{"formula": "reaction of Al(CH3CH(CH2)CH3)3Cl* with RuCl3* to form Al(CH3CH(CH2)CH3)2Cl* and Ru(CH3CH(CH2)CH3)Cl3* on aluminum-terminated RuAl(100)", "xc": "r²SCAN+rVV10//rev-vdW-DF2", "remark": "this method puts whole depositions too far uphill; a bond is so stretched that an adsorbate may be little more than its pieces", "ΔEr (each adsorbed species calculated separately) [eV]": -1.10}
{"formula": "Σ19 CSL symmetric tilt boundary on (331) with misorientation axis [1-10] in body-centred cubic Nb", "xc": "RPBE", "remark": "not checked against measurements; the work of separation may be too high; may not be converged; may depend on the cell's size", "interfacial work of separation [J/m^2]": 3.17}
{"formula": "reaction of adsorbed H2O with adsorbed Cl to give adsorbed HCl and adsorbed OH on Ni-terminated δ-Ni2Si(100), indexed with b < a < c", "xc": "harmonic transition-state theory on r²SCAN+rVV10//rev-vdW-DF2", "remark": "the same calculation in rev-vdW-DF2 missed its lab check on barriers", "log10 of the reverse rate constant in s⁻¹ at 300 °C, per site at unit coverages": 12.8}
{"formula": "layer of surface-bound CH3C on a (110) slab of tetragonal MoSi2 terminated by both Mo and Si atoms", "case": "supercell area of 1.25 nm²", "xc": "r²SCAN+rVV10//rev-vdW-DF2", "remark": "not checked against measurements", "E_f per adsorbate at 0.8 nm⁻² (average, referenced to CH4(g) and H2(g)) [eV]": 1.08, "E_f per adsorbate at 3.2 nm⁻² (average, referenced to CH4(g) and H2(g)) [eV]": 1.28, "E_f per adsorbate at 5.6 nm⁻² (average, referenced to CH4(g) and H2(g)) [eV]": 1.58, "E_f per adsorbate at 6.4 nm⁻² (average, referenced to CH4(g) and H2(g)) [eV]": 1.73, "E_f per adsorbate at 7.2 nm⁻² (average, referenced to CH4(g) and H2(g)) [eV]": 1.93}
{"formula": "tetragonal (P42/nmc) ZrO2 with Ta on 6.25% of the cation sites and N on 3.12% of the anion sites", "case": "stress-free, one quasi-random Zr30Ta2O62N2 cell", "xc": "DFT-PBEsol", "remark": "the same calculation in r2SCAN+rVV10 missed its lab check", "εr^S (static, mean)": 67.1, "lowest principal low-frequency permittivity at constant strain, electronic plus ionic": 20.9, "intermediate principal component of the static permittivity tensor (clamped)": 66.6, "highest principal static relative permittivity at constant strain": 113.7}
{"formula": "antipolar orthorhombic Pbca HfO2", "case": "epitaxial constraint: polar phase (001), biaxial strain +3%, orientation chosen by lowest energy for this phase", "xc": "r²SCAN+rVV10", "mean Bader charge on Hf atoms [e]": 2.73, "mean Bader charge on O atoms [e]": -1.37}
{"formula": "wurtzite Al0.75Y0.25N(0001) film sandwiched between Nb-terminated NbN(111) electrodes under short-circuit conditions", "case": "thickness = 8 cation planes, lower-concentration cation in ordered zigzag chains, misfit strain applied to the rock-salt NbN electrodes, abrupt interfaces and a single domain assumed", "xc": "PBEsol with a finer k-mesh on r²SCAN+rVV10 geometries", "remark": "the same calculation in r2SCAN+rVV10 missed its lab check; the electrode is strained by up to 7.4%; an electrode reconstructed; includes any change in the interface's bonding", "change in electron barrier height on polarisation reversal (pointing away from the electrode minus towards it) [eV]": -0.28}
{"formula": "In-Ga-Zn oxide (amorphous, 2:2:1 metal atomic ratio)", "case": "O atom (bonded to 2 In and 1 Zn; 2.53 Å from the defect) at interstitial H (charge -1; as H on metal; nearest metals In at 1.9 Å, In at 2.0 Å, In at 2.2 Å, Zn at 2.9 Å and Ga at 3.2 Å)", "xc": "DFT-r2SCAN", "remark": "such values missed their lab check; a learned potential made the glass; usually not the lowest form at this charge", "¹⁷O quadrupole coupling constant (C_Q) [MHz]": 5.27, "asymmetry parameter η of the electric field gradient tensor": 0.59}
{"formula": "amorphous SiO2 surface with an OH density of 4.1 nm⁻²", "case": "benzoic acid adsorbed, A = 1.45 nm², P = 10 Pa", "xc": "transition-state theory on HSE06-D3(BJ)//r²SCAN+rVV10", "remark": "not checked against measurements; one patch of a glass that a learned potential made; the slab has a lower form", "log10(θ) at adsorption-desorption equilibrium for the intact molecule, 250 °C, reactions ignored": -1.1}
{"formula": "cyclo[CH(O)CHCH2CH2CHCH](ads) + O(ads) → cyclo[CH(O)CHCH2CHCHCH](ads) + OH(ads) on Rh(211)", "xc": "optB88-vdW//rev-vdW-DF2", "remark": "not checked against measurements", "ΔEr (each adsorbed species calculated separately) [eV]": -0.63}
{"formula": "GaAs", "sg": "F-43m, no. 216", "case": "Mg substituting for Ga at the As core of a 30° Shockley partial, Burgers vector 1/6⟨112⟩, line along ⟨110⟩, glide plane (111), core structure: glide set, with its core atoms paired along the line, one defect per 16.0 Å of line", "xc": "DFT-r2SCAN", "remark": "this method missed its lab check in Si; includes the potential of a charged line, which depends on the cell", "binding energy to the dislocation in charge state -1 (positive = attractive) [eV]": 0.56}
{"formula": "gaseous MgH(OH)", "case": "name: hydrido(hydroxo)magnesium", "xc": "ωB97M-V//ωB97X-D3(BJ)", "remark": "not checked against measurements", "vertical ionisation energy (VIE) [eV]": 10.68, "adiabatic ionization energy (rearranged cation) [eV]": 7.32, "EA_adiab [eV]": 0.05, "anion VDE [eV]": 0.55}
{"formula": "interstitial-type H defect near the interface of a monoclinic HfO2(001) layer on non-crystalline SiO2", "case": "4.4 Å deep in the amorphous SiO2 measured from interface #2, number of bonds: 1 to O for charge +1 e, 1 to Si for charge -1 e", "xc": "DFT-HSE06", "remark": "one site in one model; a metastable level; its depth differs with its charge; this method missed its lab check", "thermodynamic transition level ε(+1/0) referenced to the valence band maximum of monoclinic HfO2 [eV]": 4.68, "ε(+1/0) below the conduction band minimum of monoclinic HfO2 [eV]": 1.00, "(+1/0) charge transition level above the a-SiO2 VBM [eV]": 5.29, "thermodynamic transition level (+1/0), energy below the conduction band minimum of amorphous SiO2 [eV]": 2.18}
{"formula": "gas-phase dissociative electron attachment e⁻ + WF5(NHtBu) → WF5⁻ + NHtBu", "xc": "B2GP-PLYP-D3(BJ)//ωB97X-D3(BJ)", "remark": "not checked against measurements", "thermodynamic threshold energy at 0 K [eV]": 1.21}
{"formula": "rhombohedral AlF3", "case": "C in an interstitial position", "xc": "r²SCAN with HSE06 band edges", "remark": "a lower state may be missing", "ZPL (e⁻ capture at q = +1) [eV]": 6.08, "lattice relaxation energy for electron capture by the +1 charge state [eV]": 2.22, "average phonon energy ⟨ħω⟩ for electron trapping at a defect of charge +1 [meV]": 108, "Huang–Rhys factor (lower bound) for electron capture in the +1 charge state": 20.6, "classical energy barrier to non-radiative electron capture by the defect in charge state +1 [eV]": 1.68, "full width at half maximum of the emission band at 300 K for electron capture at charge +1 [eV]": 1.17}
{"formula": "the reaction Ru(Me-amd)2* → Ru(Me-amd)* + Me-amd* on Ru(10-15)", "case": "Me-amd: N,N'-dimethylacetamidinate", "xc": "r²SCAN+rVV10//rev-vdW-DF2", "remark": "the same calculation in rev-vdW-DF2 missed its lab check; the barrier may be too low, as DFT didn't follow the whole path; the barrier may be far too high, as the path may not begin at the reactant's lowest pose", "forward barrier Ea,fwd, referenced to the adsorbed reactant [eV]": 0.28}
{"formula": "gaseous RuH2F2", "case": "name: difluorodihydridoruthenium", "xc": "B2GP-PLYP-D3(BJ)//ωB97X-D3(BJ)", "remark": "not checked against measurements", "vertical ionisation energy (VIE) [eV]": 10.85, "adiabatic ionization energy (rearranged cation) [eV]": 9.06, "vertical electron affinity [eV]": 1.46, "EA_adiab [eV]": 1.94, "anion VDE [eV]": 2.46}
{"formula": "gas-phase dissociation TaCl5(SMe2) → TaCl4(SMe2) + Cl", "xc": "PBE0-D3(BJ)//ωB97X-D3(BJ)", "remark": "not checked against measurements", "bond dissociation energy D_0 [eV]": 3.61}
{"formula": "Si3Ge:In (P-4m2, [In] = 3.8×10²⁰ cm⁻³, 1.04% of Si sites)", "case": "ordered alloy, periodic array of neutral dopants, site beside 2 Si and 2 Ge, at the undoped r2SCAN lattice, site symmetry mm2, no spin-orbit coupling", "xc": "TASK on r²SCAN geometries", "remark": "not checked against measurements; another form is close in energy, and other methods may prefer it", "hole Fermi energy Ev − EF of the undoped host at equal hole density in the rigid-band approximation [eV]": 0.209, "rigid-band DOS at EF of the host at the same p-type carrier concentration [per eV per cm³]": 3e+21}
{"formula": "amorphous Ta40W35Si25 with one tungsten atom removed", "case": "sample mean, one value per site", "xc": "DFT-r2SCAN", "remark": "not checked against measurements; a learned potential made the glass; only 2 sites gave a value; sites were chosen for an easy hop of the host's atom", "formation energy under W-rich conditions (μ_W set to bulk W) [eV]": 1.68}
{"formula": "Ta(NMe2)5 adsorbed on bare bixbyite Y2O3(111)", "case": "undissociated, 0.52 molecules/nm²", "xc": "rev-vdW-DF2//r²SCAN+rVV10", "remark": "not checked against measurements", "adsorption energy, defined as E(adsorbate/surface) − E(surface) − E(free adsorbate) [eV]": -1.79}
{"formula": "gaseous AlH2(NMe2)", "case": "name: (dimethylamido)dihydridoaluminium", "xc": "ωB97X-D3(BJ)", "Al–H interatomic distance (central atom to ligand) [Å]": 1.581, "interatomic distance d(Al-N) [Å]": 1.770, "bond angle ∠(H–Al–H) [°]": 125, "angle between the Al–H and Al–N bonds [°]": 118}
{"formula": "BN", "sg": "F-43m, no. 216", "case": "(110) APB, laterally shifted from the ideal geometry, 3% out-of-plane tension, constant-stress work term included", "xc": "DFT-r2SCAN", "dilatation normal to the fault plane [Å]": 0.08}
{"formula": "gaseous Ni(MeCp)(OH)⁻", "case": "doublet, anion of: hydroxo(methylcyclopentadienyl)nickel", "xc": "ωB97X-D3(BJ)", "shortest central atom–ligand distance d(Ni–C) [Å]": 2.057, "longest Ni–C distance from the central atom to a ligand [Å]": 2.690, "interatomic distance d(Ni-O) [Å]": 1.850, "MeCp-Ni-O angle [degrees]": 160}
{"formula": "unsupported 8-cation-layer (011) slab cleaved from ferroelectric o-ZrO2 (Pca21)", "case": "polar axis along c, 1 × (O → 2 F) per face per 38 Å² cell, face polarity as cut", "xc": "LDA on r²SCAN+rVV10 geometries", "remark": "not checked against measurements; the film left that phase as it relaxed, and what it became depends on the search", "excess energy normalised to surface area, averaged over both sides, taking the crystal and free HF and H2O at 0 K as zero [J/m^2]": 0.497, "ΔE vs. bulk m-phase (P21/c) and free HF and H2O at 0 K [meV per cation]": 186.7, "vacuum level difference between the polar faces (positive minus negative) [eV]": -0.10}
{"formula": "SiHI3 adsorbed on Si-terminated ZrSi2(021) (axes c < a < b)", "xc": "optB88-vdW//rev-vdW-DF2", "remark": "the same calculation in rev-vdW-DF2 missed its lab check on binding energies; some starts fell apart, so it may be short-lived", "free energy of adsorption with harmonic vibrational contributions at 200 °C and 10 Pa [eV]": 0.48, "free energy of adsorption with harmonic vibrational contributions at 300 °C and 10 Pa [eV]": 0.74, "free energy of adsorption with harmonic vibrational contributions at 400 °C and 10 Pa [eV]": 1.00}
{"formula": "supported Ni_5 cluster on bare AlN(10-10)", "case": "most stable isomer lying flat on the surface", "xc": "r²SCAN+rVV10", "minimum Ni-Ni interatomic distance in the cluster [Å]": 2.24, "min. distance to a surface nitrogen atom [Å]": 1.87, "sum of the Bader charges of the cluster atoms [e]": -0.69, "sum of the Hirshfeld spin moments of the cluster atoms [μ_B]": 4.2, "metal–support adhesion energy of the whole cluster, with the free cluster held in its adsorbed shape (positive if bound) [eV]": 10.96}
{"formula": "SiC", "sg": "F-43m", "case": "antiphase boundary on (110), after sliding sideways from the ideal structure, under 3% tensile strain along the plane's normal, counting the work against that constant stress", "xc": "DFT-r2SCAN", "remark": "not checked against measurements", "fault energy per unit area [mJ/m²]": 2121}
{"formula": "β-PdCu", "xc": "PBEsol + Boltzmann transport", "remark": "the same calculation in r2SCAN missed its lab check", "λ_mfp at 295 K, from ρλ/ρe-ph [nm]": 19.5, "current-weighted electron mean free path at 295 K [nm]": 26.8}
{"formula": "wurtzite ZnO", "sg": "P63mc", "case": "Cu on Zn's site next to a vacancy of O, charge +2, spin 1/2, about Cs symmetry, nucleus: Zn with 4 O at 1.96 to 2.02 Å, 3.09 Å from the atom with the most spin, mean of 2 alike", "xc": "DFT-HSE06", "⁶⁷Zn quadrupolar coupling constant CQ [MHz]": 6.80, "ηQ": 0.29, "spin density integrated over the atom's Voronoi cell [electrons]": 0.001, "integrated d spin density inside the atomic PAW sphere [electrons]": 0.001}
{"formula": "dissociative ionization of gaseous SnCl2(NH2) to SnCl2⁺ + NH2 + 2e⁻ by electron impact", "xc": "CCSD(T)//ωB97X-D3(BJ)", "remark": "not checked against measurements", "thermodynamic threshold energy at 0 K [eV]": 11.24}
{"formula": "cyclo[CH2CHCHCHCHCHCHCH]* → cyclo[CCHCH2CHCHCHCHCH]* + H* on Al-terminated θ-CuAl2(001)", "xc": "rev-vdW-DF2", "remark": "this method missed its lab check; the surface itself rearranges", "forward barrier Ea,fwd, referenced to the adsorbed reactant [eV]": 1.63}